{"formula": "strontium rhodium iridium oxide Sr2RhIrO6", "sg": "C2/m, #12", "case": "(310) surface plane, outermost layer Sr, subsurface O", "xc": "r2SCAN", "work function Φ [eV]": 3.41}
{"formula": "Ga0.625V0.375N", "sg": "P63mc", "case": "random alloy", "xc": "r2SCAN", "mixing enthalpy [meV atom⁻¹]": 174.2, "solid-solution interaction parameter W [eV per shared site]": 1.486, "mass per unit volume [g/cm^3]": 5.48, "relative volume deviation from Vegard's law [%]": 5.9}